DFT results

Formula  Symmetry  Theory  Elastic stiffness coefficient c44 [GPa]  VRH Poisson's ratio  Longitudinal sound velocity v_l (polycrystalline) [km/s]  Transverse sound velocity v_t of the polycrystalline aggregate [km/s]  θ_D from elastic constants [K]
rhombohedral Ag₂CuAl₂  R3m  PET-OMat-S (machine-learned potential)  32.78  0.339  4.539  2.239  297.2